DFT results

Q: What does HSE06 give for the (100) surface of LiBGeO4 [I-4] (6.8 Å film)?
A: The theoretical min. direct gap is 4.296 eV.

Task: estimate the PBEsol result for trigonal LiCrPBr [P3m1].
Answer: harmonic mean of the directional hole effective masses 1.164 m₀, maximum local spin moment 2.920 μ_B, Hill-averaged shear modulus G_H 29.73 GPa, Hill-averaged Young's modulus 75.37 GPa, C11 109.3 GPa and C12 39.35 GPa

Q: What does PBE give for the (10-10) surface plane of wurtzite cadmium sulphide [P63mc] (10.9 Å film)?
A: The mean nearest-neighbour (NN) spacing is 2.509 angstrom, the film thickness t from the outermost nuclear positions is 8.920 angstrom and the separation of the closest pair of atoms is 2.438 angstrom.

Task: estimate the PBE+D3(BJ) result for an isolated sheet of 1T-Nb2CS2 (2 layers).
Answer: mean nearest-neighbour (NN) spacing 2.326 angstrom, thickness excluding van der Waals radii 14.15 angstrom and average interlayer distance d 8.484 angstrom

Q: What does PBE give for NbAs [I41md]?
A: The theoretical energy of the lowest unoccupied state relative to the highest occupied state is 0.040 eV.

Task: estimate the HSE06@PBE result for the (010) surface of Al4As3F3 [Cm] (5.9 Å film).
Answer: theoretical energy gap 1.92 eV

Q: What does PBEsol give for the point defect V_Ni (q = 0) in orthorhombic PdNiSi2 (palladium nickel silicide) [Pmn21] (32-atom cell)?
A: The average outward displacement of the defect's nearest neighbors is -0.029 angstrom and the maximum host-atom displacement Δr_max is 0.128 angstrom.

Q: What does PBEsol give for the (010) surface plane of monoclinic Sr2CN2Cl2 [C2/m] (10.6 Å film)?
A: The E_vac − E_VBM is 4.73 eV.